Simulation summary

hexagonal Sc2Co3Si in P6_3/mmc, #194 by r2SCAN (remark: metallic, and in good metals electrons carry most of the heat) → bulk modulus divided by modulus of rigidity 2.10, longitudinal speed of sound 6.16 km/s, transverse speed of sound 3.33 km/s, mean acoustic wave velocity 3.71 km/s, Debye temperature θD 460 K, minimum lattice thermal conductivity κ_min 1.2 W m-1 K-1